optB86b-vdW run on PtCs (space group R-3m, rhombohedral) finished: E_form = -0.13 eV per atom